First-principles data

Calculations on cubic Pb3 Y1 in Pm-3m (at a pressure of 10 GPa) with PET-OMAD-S (machine-learned potential) (remark: without LO-TO splitting) yield a highest optical phonon frequency at Γ of 154 cm⁻¹. With PBEsol, we obtain for defect chalcopyrite CdAl2Se4 (biaxially strained by +0.8% in the (001) plane) (remark: without LO-TO splitting) a highest optical phonon frequency at Γ of 367 cm⁻¹. With PBE+D3(BJ), we obtain for trigonal C1 Ge1 Pb2 in P3m1 (remark: without LO-TO splitting) a highest optical phonon frequency at Γ of 432 cm⁻¹. Calculations on Os in P63/mmc (-1% uniaxial strain along [11-20]) with PET-OMat-S (machine-learned potential) (remark: without LO-TO splitting) yield a highest optical phonon frequency at Γ of 207 cm⁻¹. With PBEsol, we obtain for trigonal Br2 Cs1 Tl1 in P-3m1 (remark: without LO-TO splitting) a highest optical phonon frequency at Γ of 94 cm⁻¹. Calculations on tetragonal ordered GaP0.5As0.5 in P-4m2 (shear strain of +1.5% between the [110] and [001] directions) with PBE (remark: without LO-TO splitting) yield a highest optical phonon frequency at Γ of 347 cm⁻¹. With PBEsol, we obtain for cubic Cs1 Li1 Mo1 S4 in F-43m (remark: without LO-TO splitting) a highest optical phonon frequency at Γ of 498 cm⁻¹. Calculations on tetragonal Cu1 La1 O1 Te1 in P4/nmm with PET-OMAD-S+D3(BJ) (machine-learned potential) (remark: doubtful: it relaxed to a cell whose proportions differ from the given one's by over 8%; without LO-TO splitting) yield a highest optical phonon frequency at Γ of 363 cm⁻¹.